Relaxed structures from a DFT study of Sb on P's site at the In core of the 30° Shockley partial in InP (F-43m)

They can include metastable forms and reference structures, such as a clean host or a free molecule. Learned potentials proposed many of the starting structures, and made any amorphous part.

The defect in the dipole's cell (In288P287Sb), relaxed in r2SCAN:
576
Lattice="22.3452 -20.4671 0.9988 21.172 20.4671 -0.9253 0 0 16.707" pbc="T T T"
P 13.005 9.783 -0.406
P 27.512 9.775 -0.253
In 15.436 10.62 -0.277
In 29.905 10.646 -0.337
P 15.466 13.179 -0.255
P 17.896 6.384 -0.227
P 25.142 6.372 -0.191
In 20.314 7.226 -0.19
In 27.549 7.217 -0.248
P 20.283 9.781 -0.207
In 22.697 10.628 -0.201
P 22.697 13.185 -0.164
In 17.886 14.04 -0.175
In 25.103 14.036 -0.197
In 25.219 3.817 -0.128
P 17.961 16.601 -0.083
P 25.129 16.591 -0.115
In 20.384 17.473 -0.059
In 15.859 0.441 0.034
In 22.936 0.413 0.026
P 13.522 -0.48 0.14
In 27.997 -2.981 0.238
In 13.547 -3.035 0.294
P 30.503 -7.258 0.392
P 32.928 -3.811 0.364
In 11.174 -6.566 0.486
In 32.921 -6.376 0.481
P 11.225 -4.051 0.495
P 8.734 -7.279 0.623
In 6.345 -3.004 0.739
In 35.393 -3.127 0.801
P 6.396 -0.441 0.873
In 4.063 0.47 0.993
P 42.963 -0.436 1.099
Sb 35.528 -0.385 1.191
In 40.567 0.435 1.173
P 4.409 3.004 1.245
In 6.86 3.832 1.305
P 6.921 6.387 1.421
In 35.929 3.867 1.521
P 9.977 -0.638 1.632
P 35.97 6.428 1.559
In 9.36 7.2 1.618
P 11.893 2.92 1.718
P 33.495 3.193 1.727
In 31.143 7.293 1.709
P 31.127 9.839 1.735
In 11.794 10.661 1.666
In 14.304 3.824 1.844
P 14.245 6.379 1.764
P 28.762 6.385 1.835
P 16.656 9.778 1.823
In 26.31 10.626 1.842
In 28.828 3.824 1.902
P 21.525 6.375 1.905
In 16.671 7.222 1.851
In 23.936 7.222 1.898
P 23.903 9.778 1.884
In 19.074 10.631 1.88
P 19.09 13.19 1.915
P 26.304 13.182 1.876
In 21.505 14.045 1.933
P 31.17 -0.468 2.013
P 19.184 2.973 1.954
P 26.428 2.968 1.965
In 21.597 3.82 1.972
P 21.565 16.603 2.024
In 23.976 17.469 1.999
P 24.17 -0.443 2.112
In 12.246 0.41 2.143
In 19.345 0.425 2.135
In 26.571 0.414 2.076
In 21.939 -16.617 2.249
P 16.945 -0.428 2.185
P 19.529 -17.472 2.296
P 22.008 -14.058 2.335
In 24.423 -13.21 2.341
In 21.994 -6.392 2.34
P 21.927 -3.838 2.263
In 17.101 -2.981 2.299
In 24.34 -2.993 2.271
In 17.197 -13.189 2.398
P 24.444 -10.652 2.372
P 17.2 -10.635 2.427
In 19.609 -9.791 2.376
In 26.864 -9.809 2.417
P 26.851 -7.251 2.386
P 19.582 -7.236 2.358
In 14.751 -6.403 2.448
P 14.707 -3.846 2.409
P 29.229 -3.843 2.36
In 31.654 -2.955 2.397
In 33.324 0.758 2.431
In 29.272 -6.4 2.462
In 9.962 -3.102 2.478
P 31.725 -10.694 2.562
In 12.373 -9.816 2.569
P 12.355 -7.266 2.611
P 34.161 -7.234 2.6
In 7.53 -6.434 2.718
In 36.606 -6.437 2.839
P 7.558 -3.882 2.776
In 7.828 0.43 2.802
P 36.659 -3.886 2.917
In 39.094 -3.008 3.009
P 2.98 -0.439 3.1
In 0.592 0.437 3.158
P 39.386 -0.459 3.25
In 37.016 0.426 3.427
P 8.137 2.929 3.377
P 37.11 3.001 3.597
In 10.594 3.724 3.745
P 10.586 6.306 3.729
In 34.776 7.274 3.663
P 32.336 6.554 3.816
In 13.002 7.208 3.835
P 13.007 9.779 3.773
In 29.922 10.662 3.835
In 32.364 4.033 3.852
In 27.556 7.236 3.924
P 27.523 9.793 3.922
In 15.436 10.619 3.906
P 15.464 13.177 3.937
P 15.527 2.968 3.97
P 30.033 2.97 3.984
In 17.955 3.814 4.028
In 25.218 3.821 4.045
P 17.89 6.37 3.952
P 25.152 6.378 3.983
In 20.309 7.22 3.988
P 20.287 9.778 3.968
In 22.701 10.632 3.975
P 22.715 13.192 4.01
In 17.882 14.04 4.007
In 25.123 14.051 3.978
P 22.815 2.969 4.067
P 17.942 16.599 4.102
P 25.191 16.613 4.058
In 20.364 17.463 4.121
P 27.693 -0.458 4.218
P 20.579 -0.439 4.208
In 15.66 0.424 4.236
In 22.973 0.418 4.192
In 30.074 0.385 4.152
P 23.135 -17.472 4.335
In 25.554 -16.61 4.34
In 20.719 -2.99 4.347
In 18.331 -16.608 4.4
P 25.631 -14.054 4.434
In 20.802 -13.201 4.429
P 23.205 -7.243 4.437
In 18.377 -6.393 4.45
P 18.317 -3.84 4.38
P 25.557 -3.849 4.38
In 27.977 -2.999 4.421
P 13.221 -0.435 4.369
P 18.394 -14.049 4.474
In 28.055 -13.208 4.501
P 20.813 -10.643 4.463
P 28.092 -10.647 4.517
In 16.001 -9.794 4.527
In 23.228 -9.799 4.457
P 15.974 -7.243 4.52
In 25.624 -6.404 4.464
P 32.986 -3.728 4.544
In 13.475 -2.986 4.476
P 13.602 -10.649 4.623
In 30.52 -9.797 4.629
P 30.532 -7.224 4.568
In 11.112 -6.357 4.672
In 32.953 -6.314 4.655
P 11.057 -3.765 4.689
P 8.73 -7.252 4.798
In 6.434 -2.998 4.906
In 35.454 -2.963 4.998
P 6.744 -0.439 4.995
In 4.3 0.429 5.133
In 33.564 0.684 5.194
P 42.902 -0.446 5.293
In 40.517 0.428 5.373
P 4.45 2.984 5.41
P 35.811 -0.46 5.497
In 6.887 3.819 5.462
P 6.936 6.38 5.583
In 35.953 3.925 5.697
P 35.976 6.468 5.749
In 9.367 7.207 5.785
In 11.797 10.674 5.837
P 11.843 2.886 5.925
P 33.564 3.139 5.896
P 14.232 6.356 5.945
In 31.129 7.319 5.922
P 31.122 9.859 5.922
In 14.275 3.793 6.033
In 28.809 3.835 6.047
P 28.753 6.395 6.011
In 16.661 7.208 6.028
P 16.655 9.766 5.999
In 26.31 10.62 6.019
P 19.192 2.972 6.128
P 26.413 2.971 6.142
In 21.603 3.819 6.148
P 21.528 6.374 6.08
In 23.939 7.219 6.071
P 23.902 9.775 6.06
In 19.074 10.624 6.054
P 19.098 13.183 6.087
P 26.298 13.175 6.058
In 21.511 14.042 6.104
P 31.446 -0.382 6.21
P 21.577 16.601 6.187
In 23.985 17.477 6.155
P 16.968 -0.438 6.281
P 24.132 -0.448 6.311
In 19.363 0.423 6.269
In 26.517 0.417 6.293
In 21.929 -16.612 6.429
P 19.522 -17.478 6.475
P 22.003 -14.054 6.512
In 24.417 -13.197 6.519
P 24.447 -10.64 6.548
P 19.58 -7.234 6.544
In 21.992 -6.394 6.522
P 14.708 -3.855 6.535
P 21.922 -3.84 6.451
P 29.255 -3.817 6.532
In 17.101 -2.989 6.455
In 24.334 -2.997 6.455
In 17.209 -13.18 6.577
P 17.203 -10.627 6.613
In 19.612 -9.789 6.558
In 26.869 -9.797 6.597
P 26.865 -7.237 6.562
In 14.756 -6.409 6.606
In 29.29 -6.379 6.636
In 31.677 -2.908 6.574
In 12.105 0.403 6.564
P 31.731 -10.686 6.735
In 12.373 -9.82 6.704
P 12.358 -7.271 6.699
P 34.162 -7.218 6.773
In 7.525 -6.449 6.907
In 9.926 -3.1 6.917
In 36.596 -6.401 7.01
P 7.527 -3.902 6.997
P 36.647 -3.842 7.106
In 39.086 -2.991 7.197
P 3.019 -0.428 7.188
In 7.687 0.449 7.228
In 0.626 0.438 7.275
P 39.308 -0.437 7.45
In 36.913 0.461 7.598
P 8.095 2.967 7.578
P 9.935 -0.627 7.742
P 37.105 3.015 7.766
In 34.755 7.296 7.848
In 10.564 3.745 7.941
P 10.578 6.323 7.906
P 13.008 9.788 7.945
In 32.357 3.923 7.984
P 32.346 6.475 7.977
In 12.999 7.216 8.009
In 29.902 10.652 8.023
P 15.557 2.973 8.142
P 29.995 3.005 8.145
P 17.899 6.38 8.126
In 27.546 7.22 8.108
P 20.287 9.779 8.145
P 27.51 9.777 8.103
In 15.437 10.628 8.074
P 15.47 13.189 8.094
In 30.163 0.456 8.238
In 17.971 3.83 8.198
In 25.216 3.819 8.229
P 25.14 6.374 8.165
In 20.316 7.225 8.163
In 22.7 10.627 8.152
P 22.701 13.183 8.189
In 17.893 14.042 8.175
In 25.106 14.035 8.156
P 25.132 16.59 8.237
P 22.81 2.967 8.25
P 17.97 16.6 8.264
In 20.393 17.47 8.29
P 20.529 -0.434 8.397
P 27.772 -0.435 8.357
In 15.86 0.44 8.388
In 22.932 0.414 8.387
P 23.146 -17.473 8.499
In 25.567 -16.612 8.497
In 20.7 -2.986 8.525
P 13.523 -0.48 8.493
In 18.336 -16.615 8.58
P 25.635 -14.055 8.599
In 20.802 -13.202 8.609
P 20.819 -10.644 8.64
In 23.232 -9.797 8.636
P 23.215 -7.24 8.613
In 18.361 -6.388 8.629
In 25.633 -6.395 8.638
P 18.292 -3.832 8.56
P 25.574 -3.839 8.555
In 13.548 -3.035 8.648
In 27.994 -2.98 8.592
P 18.395 -14.054 8.653
In 28.063 -13.22 8.667
P 28.093 -10.655 8.691
In 15.983 -9.789 8.706
P 15.953 -7.233 8.701
P 30.529 -7.228 8.745
P 32.975 -3.743 8.721
P 13.571 -10.616 8.804
In 30.519 -9.801 8.804
In 11.174 -6.565 8.839
In 32.95 -6.322 8.834
P 11.225 -4.049 8.849
P 8.733 -7.275 8.978
In 6.347 -3.005 9.092
In 35.418 -2.926 9.182
P 6.403 -0.442 9.225
In 4.072 0.472 9.344
P 42.973 -0.439 9.445
In 40.578 0.425 9.504
P 35.602 -0.391 9.607
P 4.414 3.006 9.597
In 6.864 3.835 9.658
P 6.925 6.391 9.774
In 35.928 3.895 9.874
P 35.967 6.446 9.913
P 9.979 -0.637 9.986
In 9.363 7.206 9.97
In 11.798 10.671 10.015
P 11.894 2.92 10.07
P 33.523 3.135 10.061
P 14.247 6.379 10.115
In 31.14 7.295 10.072
P 31.125 9.841 10.093
In 14.304 3.824 10.197
P 28.759 6.388 10.192
In 16.673 7.22 10.202
P 16.659 9.776 10.168
P 23.902 9.78 10.239
In 19.076 10.63 10.231
In 26.309 10.628 10.198
P 26.304 13.184 10.231
P 31.261 -0.453 10.35
P 19.183 2.973 10.309
P 26.426 2.97 10.322
In 21.595 3.822 10.327
In 28.825 3.827 10.259
P 21.524 6.376 10.26
In 23.935 7.224 10.253
P 19.095 13.188 10.266
In 21.508 14.043 10.285
In 26.572 0.415 10.44
P 21.57 16.6 10.375
In 23.98 17.468 10.351
P 16.943 -0.428 10.54
P 24.171 -0.442 10.47
In 12.247 0.41 10.497
In 19.343 0.425 10.491
P 19.537 -17.482 10.647
In 21.942 -16.617 10.6
P 21.927 -3.837 10.617
In 24.34 -2.993 10.626
P 22.008 -14.059 10.688
In 24.423 -13.209 10.694
P 24.446 -10.65 10.725
In 19.609 -9.792 10.729
P 19.582 -7.236 10.712
P 26.856 -7.247 10.739
In 21.994 -6.392 10.693
P 29.232 -3.839 10.712
In 17.101 -2.981 10.653
In 31.654 -2.952 10.747
In 33.505 0.665 10.693
In 17.199 -13.189 10.751
P 17.201 -10.634 10.78
In 26.867 -9.806 10.77
In 14.75 -6.401 10.802
In 29.279 -6.396 10.813
P 14.707 -3.845 10.763
In 9.962 -3.101 10.832
P 31.729 -10.686 10.914
In 12.369 -9.81 10.923
P 34.165 -7.222 10.949
P 12.353 -7.261 10.965
In 7.53 -6.431 11.074
P 7.558 -3.88 11.132
In 36.602 -6.404 11.168
P 36.666 -3.845 11.247
In 7.829 0.431 11.157
In 39.111 -3.007 11.357
P 2.99 -0.44 11.448
In 0.605 0.437 11.5
P 39.383 -0.457 11.571
In 36.99 0.376 11.644
P 8.138 2.93 11.73
P 37.105 2.961 11.918
In 34.768 7.281 12.016
In 10.595 3.723 12.098
P 10.586 6.306 12.08
P 13.007 9.778 12.121
In 32.383 3.986 12.182
P 32.343 6.517 12.159
In 13.003 7.207 12.185
In 15.436 10.618 12.245
In 29.921 10.665 12.191
P 15.526 2.969 12.323
P 30.039 2.965 12.332
P 17.889 6.371 12.305
P 25.149 6.38 12.338
In 20.308 7.222 12.343
In 27.553 7.238 12.279
P 20.286 9.78 12.323
P 27.521 9.795 12.277
In 22.699 10.633 12.33
P 15.465 13.176 12.258
In 25.122 14.052 12.333
P 22.813 2.97 12.422
In 17.954 3.815 12.382
In 25.216 3.823 12.4
P 22.713 13.193 12.366
In 17.883 14.038 12.355
P 25.19 16.614 12.414
In 22.971 0.419 12.546
In 30.129 0.384 12.483
P 17.947 16.596 12.453
In 20.368 17.461 12.471
P 27.735 -0.452 12.562
P 20.578 -0.439 12.563
In 15.659 0.425 12.591
P 23.14 -17.472 12.684
In 18.322 -16.625 12.742
In 25.557 -16.61 12.692
P 18.317 -3.84 12.734
P 25.561 -3.847 12.732
In 20.719 -2.99 12.701
P 13.22 -0.435 12.723
P 18.39 -14.061 12.825
P 25.632 -14.053 12.786
In 20.798 -13.206 12.781
P 20.812 -10.647 12.815
In 23.227 -9.8 12.809
P 23.206 -7.243 12.789
In 18.377 -6.393 12.803
In 25.626 -6.402 12.815
In 13.475 -2.986 12.83
In 27.981 -2.996 12.775
In 28.056 -13.208 12.853
P 28.092 -10.647 12.87
In 16 -9.795 12.879
P 15.974 -7.244 12.873
P 30.534 -7.225 12.921
P 32.995 -3.734 12.892
P 13.598 -10.645 12.976
In 30.52 -9.798 12.982
In 11.111 -6.356 13.028
In 32.955 -6.319 13.01
P 11.056 -3.764 13.043
P 8.729 -7.25 13.153
In 6.433 -2.997 13.262
In 35.468 -2.98 13.347
P 6.742 -0.438 13.35
In 4.297 0.428 13.489
In 33.608 0.655 13.492
P 42.914 -0.448 13.628
In 40.535 0.431 13.691
P 35.868 -0.475 13.761
P 4.447 2.982 13.764
In 6.885 3.815 13.815
P 6.933 6.376 13.936
In 35.956 3.92 14.015
P 35.976 6.464 14.09
In 9.364 7.2 14.138
P 33.577 3.105 14.237
In 11.794 10.659 14.189
P 11.842 2.885 14.278
P 14.231 6.356 14.298
In 31.136 7.305 14.261
P 16.65 9.77 14.347
P 31.124 9.848 14.27
In 14.274 3.793 14.386
In 28.813 3.832 14.394
P 21.526 6.375 14.435
P 28.755 6.392 14.361
In 16.659 7.211 14.379
In 23.937 7.22 14.426
P 23.901 9.776 14.415
In 19.07 10.625 14.408
In 26.308 10.621 14.374
P 19.092 13.185 14.441
P 26.296 13.176 14.414
P 19.191 2.973 14.482
P 26.416 2.969 14.491
In 21.602 3.821 14.502
In 21.506 14.044 14.459
P 21.572 16.603 14.544
In 23.982 17.478 14.51
P 16.967 -0.437 14.635
P 31.487 -0.388 14.555
In 19.361 0.424 14.624
In 26.531 0.415 14.63
P 24.142 -0.447 14.658
P 19.524 -17.476 14.819
In 21.931 -16.612 14.776
P 21.924 -3.839 14.803
In 17.1 -2.989 14.809
In 24.337 -2.996 14.807
P 22.004 -14.054 14.864
In 17.209 -13.181 14.925
In 24.417 -13.198 14.871
P 24.445 -10.641 14.9
In 19.612 -9.789 14.909
In 26.868 -9.799 14.949
P 19.581 -7.234 14.896
P 26.862 -7.239 14.914
In 21.993 -6.393 14.874
P 14.708 -3.856 14.889
P 29.255 -3.82 14.884
In 31.679 -2.921 14.918
In 12.103 0.402 14.918
P 17.203 -10.628 14.964
In 14.756 -6.411 14.96
In 29.287 -6.384 14.987
P 31.727 -10.695 15.088
In 12.373 -9.822 15.06
P 12.357 -7.273 15.054
P 34.158 -7.237 15.126
In 7.523 -6.448 15.262
In 36.603 -6.448 15.344
In 9.925 -3.101 15.272
P 7.526 -3.901 15.353
P 36.665 -3.9 15.429
In 39.088 -3.002 15.548
P 3.009 -0.427 15.542
In 0.613 0.437 15.629
In 7.683 0.448 15.584
P 39.38 -0.45 15.781
In 37.041 0.521 15.781
P 8.092 2.966 15.933
P 9.933 -0.628 16.097
P 37.127 3.056 16.089
In 34.762 7.284 16.199
In 10.562 3.743 16.295
In 32.36 3.916 16.317
P 10.576 6.32 16.26
P 32.35 6.469 16.319
In 12.997 7.212 16.364
P 15.556 2.974 16.496
P 29.998 3.002 16.492
In 30.168 0.454 16.567
P 22.812 2.966 16.602
In 17.969 3.833 16.552
P 20.532 -0.434 16.748
P 27.775 -0.436 16.699
P 23.139 -17.474 16.852
In 18.354 -16.589 16.924
In 25.561 -16.616 16.851
P 18.293 -3.832 16.913
P 25.576 -3.838 16.907
In 20.701 -2.986 16.878
P 25.629 -14.06 16.952
P 18.403 -14.035 17.005
In 20.81 -13.193 16.962
In 28.057 -13.23 17.02
P 28.082 -10.668 17.044
P 20.822 -10.637 16.993
In 23.235 -9.793 16.989
P 23.215 -7.238 16.966
In 18.362 -6.389 16.982
In 25.634 -6.394 16.992
In 15.984 -9.792 17.059
P 15.954 -7.235 17.054
P 13.574 -10.626 17.156
In 30.507 -9.824 17.158
